First-principles data

Within r2SCAN+D3(BJ), GeSbS3 in R-3 (on the lattice of GeSbSe3) (remark: without LO-TO splitting) is found to have a top optical phonon of 379 cm⁻¹.